DFT results

Compound  Symmetry  Theory  Result
AgTaS3  Pnma, #62  r2SCAN+SOC  valence spin splitting 0.00 meV; valence spin splitting coefficient α 0.00 eV Å; conduction spin splitting 0.00 meV; conduction spin splitting coefficient α 0.00 eV Å
KTlCuCl3  Cmcm, #63  r2SCAN+SOC  valence spin splitting 0.00 meV; valence spin splitting coefficient α 0.00 eV Å; conduction spin splitting 0.00 meV; conduction spin splitting coefficient α 0.00 eV Å
Zr2ON2  P1, #1  r2SCAN+SOC  valence spin splitting 13 meV; conduction spin splitting 0.00 meV
Rb6U2Mo4O21  P-1, #2  r2SCAN+SOC  valence spin splitting 0.00 meV; valence spin splitting coefficient α 0.00 eV Å; conduction spin splitting 0.00 meV; conduction spin splitting coefficient α 0.00 eV Å
C9H6O2  P-1, #2  r2SCAN+SOC  valence spin splitting 0.00 meV; valence spin splitting coefficient α 0.00 eV Å; conduction spin splitting 0.00 meV; conduction spin splitting coefficient α 0.00 eV Å
Ba2Ga2O5  Imma  r2SCAN+SOC  valence spin splitting 0.00 meV; valence spin splitting coefficient α 0.00 eV Å; conduction spin splitting 0.00 meV; conduction spin splitting coefficient α 0.00 eV Å
Ca6PN2I3  C2/m  r2SCAN+SOC  valence spin splitting 0.00 meV; valence spin splitting coefficient α 0.00 eV Å; conduction spin splitting 0.00 meV; conduction spin splitting coefficient α 0.00 eV Å
Tl2RaBr8  C2/m  r2SCAN+SOC  valence spin splitting 0.00 meV; valence spin splitting coefficient α 0.00 eV Å; conduction spin splitting 0.00 meV; conduction spin splitting coefficient α 0.00 eV Å
ZrIrZnAl  F-43m, #216  r2SCAN+SOC  valence spin splitting 0.00 meV; conduction spin splitting 8 meV; conduction spin splitting coefficient α 0.20 eV Å
BaC2O4  P-1, #2  r2SCAN+SOC  valence spin splitting 0.00 meV; valence spin splitting coefficient α 0.00 eV Å; conduction spin splitting 0.00 meV; conduction spin splitting coefficient α 0.00 eV Å
K3Na2AuP2  P63/mmc  r2SCAN+SOC  valence spin splitting 0.00 meV; valence spin splitting coefficient α 0.00 eV Å; conduction spin splitting 0.00 meV; conduction spin splitting coefficient α 0.00 eV Å
Cs2Pb2Ti2O7  P-3m1, #164  r2SCAN+SOC  valence spin splitting 0.00 meV; valence spin splitting coefficient α 0.00 eV Å; conduction spin splitting 0.00 meV; conduction spin splitting coefficient α 0.00 eV Å
C9H9Cl2NO  P-1, #2  r2SCAN+SOC  valence spin splitting 0.00 meV; valence spin splitting coefficient α 0.00 eV Å; conduction spin splitting 0.00 meV; conduction spin splitting coefficient α 0.00 eV Å
(H3O)(HF)3F  P-1, #2  r2SCAN+SOC  valence spin splitting 0.00 meV; valence spin splitting coefficient α 0.00 eV Å; conduction spin splitting 0.00 meV; conduction spin splitting coefficient α 0.00 eV Å
Bi4Sb2S9  C2/c  r2SCAN+SOC  valence spin splitting 0.00 meV; valence spin splitting coefficient α 0.00 eV Å; conduction spin splitting 0.00 meV; conduction spin splitting coefficient α 0.00 eV Å
Na2MgZrTe4  P2/m, #10  r2SCAN+SOC  valence spin splitting 0.00 meV; valence spin splitting coefficient α 0.00 eV Å; conduction spin splitting 0.00 meV; conduction spin splitting coefficient α 0.00 eV Å
C8H14O6  P21  r2SCAN+SOC  valence spin splitting 0.00 meV; conduction spin splitting 0.00 meV
NbVCo2Sn2  Pm, #6  r2SCAN+SOC  valence spin splitting 0.00 meV; valence spin splitting coefficient α 0.05 eV Å; conduction spin splitting 0.00 meV
ZnAu2F8  C2/m, #12  r2SCAN+SOC  valence spin splitting 0.00 meV; valence spin splitting coefficient α 0.00 eV Å; conduction spin splitting 0.00 meV; conduction spin splitting coefficient α 0.00 eV Å
YPSe2S2  P-1, #2  r2SCAN+SOC  valence spin splitting 0.00 meV; valence spin splitting coefficient α 0.00 eV Å; conduction spin splitting 0.00 meV; conduction spin splitting coefficient α 0.00 eV Å
(H3S)(BF4)  P-1, #2  r2SCAN+SOC  valence spin splitting 0.00 meV; valence spin splitting coefficient α 0.00 eV Å; conduction spin splitting 0.00 meV; conduction spin splitting coefficient α 0.00 eV Å
RaSiAs2  I-42d, #122  r2SCAN+SOC  valence spin splitting 13 meV; valence spin splitting coefficient α 0.27 eV Å; conduction spin splitting 0.00 meV
PbBi6PtI12  R-3, #148  r2SCAN+SOC  valence spin splitting 0.00 meV; valence spin splitting coefficient α 0.00 eV Å; conduction spin splitting 0.00 meV; conduction spin splitting coefficient α 0.00 eV Å
YPoI  Pmmn  r2SCAN+SOC  valence spin splitting 0.00 meV; valence spin splitting coefficient α 0.00 eV Å; conduction spin splitting 0.00 meV; conduction spin splitting coefficient α 0.00 eV Å
Cs2PtBr4Cl2  I4/mmm, #139  r2SCAN+SOC  valence spin splitting 0.00 meV; valence spin splitting coefficient α 0.00 eV Å; conduction spin splitting 0.00 meV; conduction spin splitting coefficient α 0.00 eV Å
Cs2BaCeSe4  P2/m, #10  r2SCAN+SOC  valence spin splitting 0.00 meV; valence spin splitting coefficient α 0.00 eV Å; conduction spin splitting 0.00 meV; conduction spin splitting coefficient α 0.00 eV Å
Tl2Hg2PdCl8  C2/m, #12  r2SCAN+SOC  valence spin splitting 0.00 meV; valence spin splitting coefficient α 0.00 eV Å; conduction spin splitting 0.00 meV; conduction spin splitting coefficient α 0.00 eV Å
Ag3SeF  R3  r2SCAN+SOC  valence spin splitting 13 meV; valence spin splitting coefficient α 0.08 eV Å; conduction spin splitting 9 meV; conduction spin splitting coefficient α 0.23 eV Å
La(CO3)F  P-62m  r2SCAN+SOC  valence spin splitting 0.00 meV; conduction spin splitting 0.00 meV
CsAg2InCl6  R3, #146  r2SCAN+SOC  valence spin splitting 56 meV; conduction spin splitting 0.00 meV
KSbSeS  P-1, #2  r2SCAN+SOC  valence spin splitting 0.00 meV; valence spin splitting coefficient α 0.00 eV Å; conduction spin splitting 0.00 meV; conduction spin splitting coefficient α 0.00 eV Å
Sr2InS4  P-1, #2  r2SCAN+SOC  valence spin splitting 0.00 meV; valence spin splitting coefficient α 0.00 eV Å; conduction spin splitting 0.00 meV; conduction spin splitting coefficient α 0.00 eV Å